Compound; Space group; System; Theory; Remark; Result
AgIn; P-6m2; (11-20) surface, 9.5 Å film; PET-MAD-S 1.6 (machine-learned potential); -; surface energy 0.52 J m⁻²
(11-20) CoAg surface; P-6m2; 5.4 Å thick film; DFT-LDA; -; computed band gap E_g 0.00 eV
LiCa4GaAs4; Cm; neutral lithium self-interstitial, 30-atom host supercell, chemical potentials taken from the elemental phases; GGA-PBE; doubtful; formation energy E_f -0.46 eV
Hf5ZrC6; C2/m; -; LAK; -; average DOS within approximately ±0.4 eV of the Fermi level 0.115 states/eV per atom
PbSe; -; slab model of the (110) surface, thickness ≈ 9 Å, Sn substituted for the outermost Pb; HSE06@PBE; -; valence band maximum below the vacuum level 5.19 eV
IrCuAl4; I422; -; vdW-DF-cx; -; average DOS within approximately ±0.2 eV of the Fermi level 0.383 states/eV per atom
(11-20) InAlNSb surface; P3m1; 3.9 Å thick film; PET-OMat-S (machine-learned potential); -; surface energy 0.15 J m⁻²
(100) Si2GeSn surface; Pmma; film thickness: 8.0 Å, termination: H; GGA-PBE; -; computed band gap E_g 0.58 eV
CuTlSe2; I-42d; (110) surface, 4.1 Å film; HSEsol; -; computed band gap E_g 0.90 eV
(100) LaCuOTe surface; P4/nmm; 4.2 Å thick film; GGA-PBE; -; "nearest-neighbor distance averaged over all atoms 2.383 Å; slab thickness between the outermost nuclei 3.350 Å; smallest interatomic separation 2.255 Å"
CaMg3Te8; R-3; -; r²SCAN; -; ΔH_f -0.83 eV per atom
CaMgSi; Pnma; neutral silicon vacancy, 24-atom host supercell, chemical potentials taken from the elemental phases; GGA-PBEsol; -; formation energy E_f 2.17 eV
Sb6S2Se3Te4; P1; arsenic substitutional on tellurium (site 4 of 4), 1 out of 8; PBE+D3(BJ); -; computed gap between the highest occupied and lowest unoccupied levels 0.000 eV
ScSbSeTe2; -; neutral Te-on-Se antisite in a sheet, 35-atom cell, from the pure elements; GGA-PBEsol; -; formation energy E_f 0.26 eV
MoPtS3Se; Pm; two-dimensional (2D) nanosheet, thickness 1 layer; optB88-vdW; -; magnetic moment 0.00 μ_B/atom
(11-20) Ge3C surface; R3m; 7.2 Å thick film; GGA-PBE; doubtful: it includes the strain energy of another functional's geometry; surface energy 0.52 J m⁻²